| Formula | Symmetry | Case | Functional | Result |
|---|---|---|---|---|
| Cu2GeSe2Te2Zn | Fmm2, orthorhombic | - | optB86b-vdW | D(E) averaged from about 0.2 eV below to about 0.2 eV above E_F 0.116 states/eV per atom |
| Ag2Ba2La2S5Se | Cm, monoclinic | on the lattice of Sr2La2Ag2SeS5 | MS1 | calculated min. direct gap 1.367 eV |